Compound, Symmetry, Functional, States at the Fermi level [per eV per atom]
IrCa₄, I4₁/amd, r²SCAN, 0.52
Ga₃ZnSr₂Ge₄, P4̄m2, r²SCAN, 0.21
SrCu2Bi2, P21/m, r²SCAN+rVV10, 0.30
Bi₂SnY₆Te₃, C2/m, r²SCAN+rVV10, 0.31
MnVI6, C2/m, r²SCAN+U+rVV10, 0.73
PtPd₂Ru, P4mm, r²SCAN, 1.14
MgZr₄C₂Bi, P6̄m2, r²SCAN, 0.52
GaCu₃Sr₂, Fmmm, r²SCAN, 0.59
Au₃Pt, C2/m, r²SCAN, 0.37
Zr6TiSb2, P-62m, r²SCAN, 0.50
PtNiMn₆, P4/mmm, r²SCAN, 0.42
BiSn₄Co, C2/c, r²SCAN, 0.55
Pt₇Pd₃Mn₂, Fmmm, r²SCAN, 1.06
La3Y3MgS8, R-3m, r²SCAN, 0.27
Sn₃CoY₂, Cm, r²SCAN, 0.50
AlGa₂Hf₆, P6̄2m, r²SCAN, 0.75